Computed values

PBEsol on HSE06 geometries predicts that an N vacancy (charge +3; 3.7 Å into the amorphous Si3N4 from the interface at the Ga face (0001) of GaN; nearest its centre are N at 1.5 Å, H at 1.6 Å and Si at 2.1 Å) in a stack of Si3N4 on the polar faces of GaN (remark: atoms' shifts narrowly missed their lab check; one small model of the interface; includes a wider rearrangement of the stack; a bond of the stack has broken; a lower structure may be missing) has a change in initial-state N 1s binding energy caused by the defect at one atom 1.5 Å from its centre of 1.11 eV, a change in initial-state Si 2p binding energy caused by the defect at one atom 2.1 Å from its centre of 1.05 eV, a change in initial-state Si 2p binding energy caused by the defect at one atom 2.4 Å from its centre of 1.27 eV, a change in initial-state N 1s binding energy caused by the defect at one atom 2.4 Å from its centre of 1.03 eV, a change in initial-state Si 2p binding energy caused by the defect at one atom 2.5 Å from its centre of 0.56 eV and a change in N 1s binding energy on introducing the defect (initial-state model, single-atom value, 3rd highest among 3 kinds of site 2.8 Å from the defect centre) of -0.43 eV. r²SCAN+rVV10 on rescaled r²SCAN geometries gives carbon interstitial migration in NbSi2 (niobium silicide) [P6222] (remark: not checked against measurements) a migration barrier for 3D diffusion without ZPE correction of 1.21 eV and an activation energy for three-dimensional migration including r2SCAN zero-point energy of 1.19 eV. r²SCAN-D4/SMD//B3LYP-D4 predicts that H2PO4⁻-mediated cleavage of the Si-O bond of Si(OH)2F-OH in water (3 extra explicit H2O, [etchant] = 1 M, associative alternative to the lowest pathway found) (remark: this method missed its lab check) has a ΔG‡(25 °C, largest rise from reactants or any earlier minimum) of 38.7 kJ/mol. r²SCAN on HSE06 geometries gives the lithium–oxygen complex (Li_Al–O_N) in wurtzite AlN [P63mc] (charge +1, spin 1, about Cs symmetry, nucleus: Li with 1 O at 1.94 Å and 3 N at 1.98 to 2.17 Å, part of the defect, 2.17 Å from the atom with the most spin) an a_iso(⁷Li) of -6.45 MHz, a ⁷Li dipolar hyperfine coupling T (A∥ = a_iso + 2T) of -1.55 MHz, a C_Q(⁷Li) of 0.20 MHz and a spin density integrated over the atom's Voronoi cell of 0.071 electrons. optB88-vdW on rev-vdW-DF2 geometries gives an ordered monolayer of the alcohol C12H26O (R-OH → RO* + ½ H2, R = dodecyl) on bare (111)-oriented rhodium surface (coverage 5.36 molecules nm⁻², 1 per surface cell) (remark: not checked against measurements; noisy by about 0.05 eV) a Φ_bare of 5.47 eV. harmonic transition-state theory on rev-vdW-DF2 predicts that the reaction cyclo[C(CH2CH3)CH2CH2CH2CH2]* → cyclo[C(CH2CH3)CH2CH2CH2CH]* + H* on Al/Ru-terminated RuAl(110) (remark: this method missed its lab check on barriers) has a log10 k_b (s⁻¹ per site, unit coverages) at 300 °C of 6.1. PBEsol on r²SCAN+rVV10 geometries gives (001)-oriented polar orthorhombic ZrO2 (space group Pca2_1) between short-circuited titanium-terminated TiN(111) electrodes (8 cation planes thick, rock-salt TiN strained to fit the film, abrupt single-domain model, polarization counted from cubic fluorite, with 1/2 N added for each outermost cation at its top interface, polarized toward the top interface) (remark: not checked against measurements) an out-of-plane electric field in the film (negative when opposite to the polarization) of -2.1 MV/cm. DFT-PBEsol predicts that beryllium at the Σ9 (114)[1-10] symmetric tilt grain boundary in bcc molybdenum (1 solute atom per 0.84 nm²) (remark: only its sign in r2SCAN was checked against measurements) has a Rice-Wang change in work of separation per solute atom, solute at its most stable site on either fracture surface (negative if embrittling) of -0.28 eV. harmonic transition-state theory on optB88-vdW//rev-vdW-DF2 predicts that the reaction Zr(CH3NCH2)(N(CH3)2)2(Cp)* → Zr(N(CH3)2)2(Cp)* + CH3NCH2* on Al-terminated D023-ZrAl3(110) (remark: the same calculation in rev-vdW-DF2 missed its lab check on barriers) has a base-10 logarithm of the forward reaction rate constant in s⁻¹ at 200 °C of 4.8, a base-10 logarithm of the forward reaction rate constant in s⁻¹ at 300 °C of 6.0, a base-10 logarithm of the forward reaction rate constant in s⁻¹ at 400 °C of 6.9 and a log10 k_b (s⁻¹ per site, unit coverages) at 300 °C of 1.9. optB88-vdW//rev-vdW-DF2 predicts that NO on ruthenium(0001) with a Me-amd precoverage of 3.1 per nm² (1.59 nm² cell, Me-amd: N,N'-dimethylacetamidinate) (remark: the same calculation in rev-vdW-DF2 missed its lab check on clean surfaces; the layer rearranges into a higher form than its reference, and a lower one may exist) has an adsorption energy, with more negative values meaning stronger binding of -2.97 eV. r²SCAN on r²SCAN+rVV10 geometries gives one H2 molecule in Y2O3 in the amorphous state (guest in the most stable position of one cell, its centre 1.78 Å from the nearest atom of the empty glass, nearest guest–host pair H–O at 1.99 Å) (remark: not checked against measurements; a learned potential made the glass; bonds of the glass change; for the intact gas, which may also react with the glass; counted from a lower form of the glass) an incorporation energy relative to the isolated gas species (negative if bound) of 0.13 eV. harmonic transition-state theory on r²SCAN+rVV10//rev-vdW-DF2 gives the cleavage of C2H5* into C2H4* and H* on the Al/Cu-terminated (101) surface of θ-phase CuAl2 (remark: the same calculation in rev-vdW-DF2 missed its lab check on barriers) a base-10 logarithm of the forward reaction rate constant in s⁻¹ at 200 °C of -1.9, a base-10 logarithm of the forward reaction rate constant in s⁻¹ at 300 °C of 0.6, a base-10 logarithm of the forward reaction rate constant in s⁻¹ at 400 °C of 2.4 and a log10 k_b (s⁻¹ per site, unit coverages) at 300 °C of 6.0.